{"compound": "Cs₂PtC₆N₆", "space_group": "P-31m", "method": "DFT-r2SCAN", "bulk modulus K [GPa]": 12}
{"compound": "Ba₂TiPbO₆", "space_group": "P4/mmm", "method": "DFT-PBEsol", "bulk modulus K [GPa]": 143}
{"compound": "Ir₃Ge", "space_group": "Pm-3m", "method": "HISS", "bulk modulus K [GPa]": 328}
{"compound": "YNb₂Al₄", "space_group": "I4/mmm", "method": "DFT-HSE06", "bulk modulus K [GPa]": 122}
{"compound": "RhInCu₂", "space_group": "Pmm2", "system": "in the RhAgCu₂ lattice", "method": "PET-OMAD-S (machine-learned potential)", "bulk modulus K [GPa]": 202}
{"compound": "SrAu2GeTe4", "space_group": "I222", "method": "SevenNet-l3i5 (machine-learned potential)", "remark": "doubtful: it relaxed to a cell whose proportions differ from the given one's by over 8%", "bulk modulus K [GPa]": 21}
{"compound": "Zr3Ni2Cu", "space_group": "P4/mmm", "method": "EAM (force field)", "bulk modulus K [GPa]": 123}
{"compound": "Sr₂Ag₂MnO₂Se₂", "space_group": "I4/mmm", "method": "DFT-r2SCAN", "bulk modulus K [GPa]": 70}